We ran HSE06 on a two-dimensional structure of monoclinic OsTlOCl₄ (space group C2/m) (1-layer) (remark: doubtful) and found that its DOS within ~0.2 eV of EF is 0.350 states/eV per atom. We ran r2SCAN+SOC on cubic Sc₂Rh₆B (space group Fm3̄m) and found that its DOS within ~0.2 eV of EF is 0.605 states/eV per atom. We ran mBEEF on a sheet of NbMo3S8 (space group Cm) (2 layers) and found that its DOS within ~0.2 eV of EF is 0.284 states/eV per atom. When a (010) slab of monoclinic Hf₂Co₄Ga₃ (space group C2/m) (d_slab = 8.6 Å) is calculated with r2SCAN, the DOS within ~0.2 eV of EF is 0.523 states/eV per atom, the spin polarisation of the electronic states near the Fermi level is -4.85 % and the largest local spin magnetic moment μ_spin is 1.059 μB. When a film with its surfaces parallel to the (001) planes of HfIn₂ (t ≈ 13 Å, outermost In atoms replaced with Al) is calculated with rev-vdW-DF2, the DOS within ~0.2 eV of EF is 0.424 states/eV per atom. When a (111) slab of cubic PuRh₃ (space group Pm3̄m) (d_slab = 9.1 Å) is calculated with rev-vdW-DF2, the DOS within ~0.2 eV of EF is 4.474 states/eV per atom. We ran r2SCAN on W8Mo (space group I4/mmm) and found that its DOS within ~0.2 eV of EF is 0.420 states/eV per atom. We ran r2SCAN+SOC on a (101) slab of tetragonal W₄Rh₅Zn (space group P4/mmm) (d_slab = 10.9 Å) and found that its DOS within ~0.2 eV of EF is 0.670 states/eV per atom.